| Crystal | Space group | Case | Method | Remark | Result | measured |
|---|---|---|---|---|---|---|
| NaN3 | R-3m | at 5 GPa | PBEsol | - | directionally averaged hole effective mass (harmonic mean) 1.908 mₑ | - |
| chalcopyrite-type LiPN2 | - | at 20 GPa | PBEsol+D3 | - | directionally averaged hole effective mass (harmonic mean) 1.242 mₑ | - |
| B3N2P | I-4m2, tetragonal | - | PBEsol | doubtful | directionally averaged hole effective mass (harmonic mean) 0.271 mₑ | - |
| Rb6TeSe2 | Immm, orthorhombic | - | LDA | doubtful | directionally averaged hole effective mass (harmonic mean) 2.082 mₑ | - |
| Li4HCl3 | Pm-3m | - | r2SCAN+rVV10 | - | directionally averaged hole effective mass (harmonic mean) 1.614 mₑ | - |
| GaBP2 | P-4m2, tetragonal | - | LDA | doubtful: the gap is so narrow that the bands may be inverted | directionally averaged hole effective mass (harmonic mean) 0.238 mₑ | - |
| alpha-lithium antimonide | - | - | PBE+D3(BJ) | - | directionally averaged hole effective mass (harmonic mean) 0.464 mₑ | - |
| B3PAsSb | Imm2, orthorhombic | - | TPSS | - | directionally averaged hole effective mass (harmonic mean) 0.238 mₑ | - |
| AlGaPSb | Pmm2, orthorhombic | - | PBE | - | directionally averaged hole effective mass (harmonic mean) 0.163 mₑ | - |
| B2NP | P-4m2, tetragonal | - | PBE | - | directionally averaged hole effective mass (harmonic mean) 0.283 mₑ | - |
| sodium niobium nitride NaNbN2 | R-3m, rhombohedral | - | r2SCAN | doubtful | directionally averaged hole effective mass (harmonic mean) 0.342 mₑ | - |
| cubic zinc telluride | - | at 0.5 GPa | PBEsol | - | directionally averaged hole effective mass (harmonic mean) 0.185 mₑ; G_Hill 24.39 GPa; aggregate Young's modulus Y (VRH) 63.45 GPa; elastic constant C11 74.02 GPa; elastic constant C12 42.63 GPa | ZnTe (F-43m) at ambient pressure: shear modulus 23.5 GPa, Young's modulus 60 GPa (polycrystal, 298 K), C12 40.7 GPa (300 K); ZnTe (cubic, F-43m) at ambient pressure: C11 72.2 GPa; ZnTe (zinc blende, F-43m) at ambient pressure: hole mass 0.6 m_e (single value) |
| parascandolaite (potassium magnesium fluoride) | - | at 9 GPa | r2SCAN | doubtful | directionally averaged hole effective mass (harmonic mean) 2.323 mₑ | - |
| B3SbAs2 | Imm2, orthorhombic | - | PBEsol | - | directionally averaged hole effective mass (harmonic mean) 0.226 mₑ; G_Hill 110.2 GPa; aggregate Young's modulus Y (VRH) 256.4 GPa; highest phonon frequency at q = 0 for the cell used in the calculation 687.9 cm⁻¹; ΔH_mix relative to BAs (F-43m) and BSb (F-43m) 36.25 meV/atom; isotropic Poisson ratio (VRH) 0.163 | - |
| ScAlN2 | P4/mmm | -1.5% uniaxial strain along [110], other dimensions held | LDA | - | directionally averaged hole effective mass (harmonic mean) 0.251 mₑ | - |
| antifluorite potassium telluride | - | ε_biax = +2% in the (001) plane, all other strains zero | PBEsol | doubtful | directionally averaged hole effective mass (harmonic mean) 2.394 mₑ | - |
| rock-salt CsF | Fm-3m | -2% biaxial strain in the (001) plane | PBEsol | - | directionally averaged hole effective mass (harmonic mean) 1.642 mₑ; ΔE vs. the undeformed cell 4.798 meV/atom; mean biaxial stress (tension positive) -1.324 GPa | - |
| zinc-blende boron phosphide | F-43m, cubic | -0.75% equibiaxial strain in (110) | PBEsol | - | directionally averaged hole effective mass (harmonic mean) 0.279 mₑ; G_Hill 166.2 GPa; aggregate Young's modulus Y (VRH) 380.1 GPa; ΔE vs. the undeformed cell 1.837 meV/atom; mean biaxial stress (tension positive) -3.383 GPa | unstrained BP (F-43m): shear modulus 136 GPa, Young's modulus 324 GPa |
| scandium gallium aluminum nitride ScGaAlN3 | I4mm, tetragonal | under +1.5% shear between [110] and [001] | SCAN | - | directionally averaged hole effective mass (harmonic mean) 0.359 mₑ; ΔE vs. the undeformed cell 1.465 meV/atom; τ 3.139 GPa | - |
| zinc-blende SiGe | - | -0.5% equibiaxial strain in (001) | PBEsol | - | directionally averaged hole effective mass (harmonic mean) 0.149 mₑ; G_Hill 57.67 GPa; aggregate Young's modulus Y (VRH) 140.6 GPa; ΔE vs. the undeformed cell 0.518 meV/atom; mean biaxial stress (tension positive) -0.736 GPa | - |
| cubic sodium sulfide | - | - | PW91 | doubtful | directionally averaged hole effective mass (harmonic mean) 0.924 mₑ | - |
| InF3 (indium fluoride) | R-3c, rhombohedral | - | PBEsol | doubtful | directionally averaged hole effective mass (harmonic mean) 3.099 mₑ | - |
| GaAl2P2As | P3m1 | - | rSCAN | - | directionally averaged hole effective mass (harmonic mean) 0.240 mₑ | - |
| LiNbO2 | P63/mmc | - | PBEsol | - | directionally averaged hole effective mass (harmonic mean) 0.637 mₑ | - |